DFT results

crystal & system & functional & remark & result \\
\hline
amorphous GaZnO_x (Ga/Zn = 1/1) & Ga atom (with a share of the trapped electrons; neighbours O at 1.91, 1.92 and 2.05 Å; nearest metal Zn at 2.42 Å; 4.29 Å from the defect) at interstitial H (charge -1; as a hydroxyl; nearest metals Zn at 2.4 Å, Zn at 2.5 Å, Ga at 2.6 Å, Ga at 2.7 Å and Zn at 2.7 Å) & HSE06 ΔSCF on r2SCAN geometries & not checked against measurements; a learned potential made the glass; metals trap two of the electrons; includes a lasting rearrangement of the glass; without the cell's charged background, about 0.2 eV higher per unit of positive charge & ΔEB(Ga 2p) with respect to the pristine-film Ga average -0.63 eV \\
amorphous GaZnO_x (Ga/Zn = 2/1) & Ga atom (with a share of the trapped electrons; neighbours O at 1.85, 1.90 and 1.93 Å; nearest metal Ga at 2.53 Å; 3.07 Å from the defect) at an O vacancy holding one H (charge -1; as H on metal; the missing O was bonded to 2 Ga and 1 Zn; nearest metals Ga at 1.8 Å, Ga at 1.9 Å, Ga at 3.1 Å, Ga at 3.1 Å and Zn at 3.3 Å) & LAK ΔSCF on r2SCAN geometries & not checked against measurements; a learned potential made the glass; metals trap two of the electrons; without the cell's charged background, about 0.2 eV higher per unit of positive charge & ΔEB(Ga 2p) with respect to the pristine-film Ga average -0.45 eV \\
amorphous In-Ga oxide (In:Ga = 1:1) & Ga atom (with a share of the trapped electrons; neighbours O at 1.90, 1.90, 1.93 and 1.95 Å; nearest metal In at 2.96 Å; 1.85 Å from the defect) at an O vacancy (charge 0; the missing O was bonded to 3 In and 1 Ga; nearest metals In at 1.7 Å, Ga at 1.8 Å, In at 2.2 Å, In at 2.6 Å and Ga at 3.0 Å) & LAK ΔSCF on r2SCAN geometries & not checked against measurements; a learned potential made the glass & ΔEB(Ga 2p) with respect to the pristine-film Ga average -0.63 eV \\
amorphous In-Ga-Zn oxide (In:Ga:Zn = 2:3:1) & Ga atom (neighbours O at 1.82, 1.85, 1.88 and 1.88 Å; nearest metal Ga at 3.06 Å; 2.41 Å from the defect) at interstitial H (charge +1; as a hydroxyl; nearest metals Ga at 2.4 Å, Ga at 2.6 Å, In at 2.7 Å, Ga at 2.8 Å and Ga at 3.0 Å) & r2SCAN ΔSCF & not checked against measurements; a learned potential made the glass; without the cell's charged background, about 0.2 eV higher per unit of positive charge & ΔEB(Ga 2p) with respect to the pristine-film Ga average 0.40 eV \\
amorphous InGaZnO_x (In/Ga/Zn molar ratio 1/4/1) & Ga atom (with a share of the trapped electrons; neighbours O at 1.86, 1.87 and 2.00 Å; nearest metal Ga at 2.47 Å; 1.52 Å from the defect) at an O vacancy (charge 0; the missing O was bonded to 3 Ga; nearest metals Ga at 1.5 Å, Ga at 1.7 Å, Ga at 2.5 Å, Ga at 3.3 Å and Ga at 3.5 Å) & HSE06 ΔSCF on r2SCAN geometries & not checked against measurements; a learned potential made the glass & ΔEB(Ga 2p) with respect to the pristine-film Ga average -0.45 eV \\
amorphous Ga2O3 & Ga atom (with a share of the trapped electrons; neighbours O at 1.83, 1.87 and 1.97 Å; nearest metal Ga at 2.52 Å; 1.8 Å from the defect) at an O vacancy (charge 0; the missing O was bonded to 3 Ga; nearest metals Ga at 1.4 Å, Ga at 1.8 Å, Ga at 2.2 Å, Ga at 2.8 Å and Ga at 3.0 Å) & HSE06 ΔSCF on r2SCAN geometries & not checked against measurements; a learned potential made the glass & ΔEB(Ga 2p) with respect to the pristine-film Ga average -0.49 eV \\
amorphous GaZnO_x (Ga/Zn = 1/2) & Ga atom (neighbours O at 1.87, 1.89 and 1.91 Å; H at 1.52 Å; nearest metal Zn at 2.87 Å; 1.52 Å from the defect) at interstitial H (charge -1; as H on metal; nearest metals Ga at 1.5 Å, Ga at 2.6 Å, Zn at 2.9 Å, Zn at 3.0 Å and Ga at 3.1 Å) & LAK ΔSCF on r2SCAN geometries & not checked against measurements; a learned potential made the glass; usually not the lowest form at this charge; includes a lasting rearrangement of the glass; without the cell's charged background, about 0.2 eV higher per unit of positive charge & ΔEB(Ga 2p) with respect to the pristine-film Ga average -0.13 eV \\
amorphous Al2O3 on (-201) β-Ga2O3 & Ga atom (bonded to 5 O at 1.90 to 2.04 Å; 2.2 Å from the defect's centre; 2.3 Å into the β-Ga2O3 from the interface) at an O vacancy (charge +2; 0.8 Å into the β-Ga2O3 from the interface) in a stack & r2SCAN ΔSCF on HSE06 geometries & atoms' shifts narrowly missed their lab check; one small model of the interface; the glass has partly ordered; includes a wider rearrangement of the stack & change in the same atom's Ga 2p binding energy on introducing the defect 0.89 eV \\
amorphous InGaZnO_x (In/Ga/Zn molar ratio 3/1/1) & Ga atom (neighbours O at 1.83, 1.88, 2.08 and 2.25 Å; H at 1.66 Å; nearest metal In at 3.09 Å; 1.66 Å from the defect) at an O vacancy holding one H (charge +1; as H on metal; the missing O was bonded to 2 In and 1 Ga; nearest metals Ga at 1.8 Å, In at 2.1 Å, In at 2.6 Å, In at 3.2 Å and In at 3.7 Å) & LAK ΔSCF on r2SCAN geometries & not checked against measurements; a learned potential made the glass; without the cell's charged background, about 0.2 eV higher per unit of positive charge & ΔEB(Ga 2p) with respect to the pristine-film Ga average 0.63 eV \\
amorphous InGaZnO_x (In/Ga/Zn molar ratio 1/2/1) & Ga atom (neighbours O at 1.88, 1.89, 1.89, 1.92 and 2.24 Å; nearest metal Zn at 2.92 Å; 2.38 Å from the defect) at interstitial H (charge +1; as a hydroxyl; nearest metals Ga at 2.4 Å, Ga at 2.4 Å, Zn at 2.6 Å, Zn at 2.7 Å and In at 2.8 Å) & LAK ΔSCF on r2SCAN geometries & not checked against measurements; a learned potential made the glass; without the cell's charged background, about 0.2 eV higher per unit of positive charge & ΔEB(Ga 2p) with respect to the pristine-film Ga average 0.51 eV \\
HfO2 on GaN(0001) & Ga atom (bonded to 4 N at 1.86 to 2.05 Å; 1.9 Å from the defect's centre; 1.5 Å into the GaN from the interface at the N face (000-1) of GaN) at an N dangling bond (backed by three Ga) (charge -1; 1.1 Å into the GaN from the interface at the N face (000-1) of GaN) in a stack & HSE06 ΔSCF & atoms' shifts narrowly missed their lab check; one small model of the interface & Ga 2p XPS peak shift towards higher binding energy from the mean peak position inside defect-free GaN -0.83 eV \\
amorphous InGaZnO_x (In/Ga/Zn molar ratio 3/2/1) & Ga atom (neighbours O at 1.82, 1.83, 1.85 and 1.92 Å; nearest metal Ga at 2.84 Å), pristine, quenched model 7 & LAK ΔSCF on r2SCAN geometries & not checked against measurements; a learned potential made the glass & ΔEB(Ga 2p) with respect to the pristine-film Ga average 0.14 eV \\
amorphous HfO2 on amorphous In3GaZn2O8 & Ga atom (bonded to 4 O at 1.79 to 1.94 Å; 2.4 Å from the defect's centre; 1.1 Å into the amorphous In3GaZn2O8 from the interface) at an O vacancy (charge +2; 0.5 Å into the amorphous In3GaZn2O8 from the interface) in a stack & r2SCAN ΔSCF on HSE06 geometries & atoms' shifts narrowly missed their lab check; one small model of the interface; includes a wider rearrangement of the stack & change in the same atom's Ga 2p binding energy on introducing the defect 0.50 eV \\
amorphous In-Ga oxide (In:Ga = 1:5) & Ga atom (with a share of the trapped electrons; neighbours O at 1.91, 1.92, 1.99 and 2.01 Å; nearest metal Ga at 2.80 Å; 1.83 Å from the defect) at an O vacancy holding one H (charge -1; as H on metal; the missing O was bonded to 4 Ga; nearest metals Ga at 1.4 Å, Ga at 1.8 Å, Ga at 2.3 Å, Ga at 2.5 Å and Ga at 3.3 Å) & r2SCAN ΔSCF & not checked against measurements; a learned potential made the glass; it may ionize in a larger cell; metals trap two of the electrons, and in HSE06 such forms are almost never as stable as charge +1; without the cell's charged background, about 0.2 eV higher per unit of positive charge & ΔEB(Ga 2p) with respect to the pristine-film Ga average -0.87 eV \\
amorphous InGaO_x (In/Ga = 2/1) & Ga atom (with a share of the trapped electrons; neighbours O at 1.84, 1.86 and 1.94 Å; nearest metal In at 2.58 Å; 1.94 Å from the defect) at an O vacancy holding one H (charge -1; as H on metal; the missing O was bonded to 2 In and 2 Ga; nearest metals In at 1.9 Å, Ga at 1.9 Å, Ga at 2.1 Å, In at 2.6 Å and Ga at 3.5 Å) & HSE06 ΔSCF on r2SCAN geometries & not checked against measurements; a learned potential made the glass; metals trap two of the electrons, and in HSE06 such forms are almost never as stable as charge +1; without the cell's charged background, about 0.2 eV higher per unit of positive charge & ΔEB(Ga 2p) with respect to the pristine-film Ga average -0.31 eV \\
Al0.25Ga0.75N/Si3N4 heterostructure formed on the polar surfaces of Al0.25Ga0.75N & Ga atom (bonded to 3 N at 1.95 to 1.97 Å; 1.7 Å from the defect's centre; 0.6 Å into the Al0.25Ga0.75N from the interface at the metal face (0001) of Al0.25Ga0.75N) at an N vacancy (charge +1; 1.2 Å into the amorphous Si3N4 from the interface at the metal face (0001) of Al0.25Ga0.75N) in a stack & HSE06 ΔSCF & atoms' shifts narrowly missed their lab check; one small model of the interface & Ga 2p XPS peak shift towards higher binding energy from the mean peak position inside defect-free Al0.25Ga0.75N 0.52 eV \\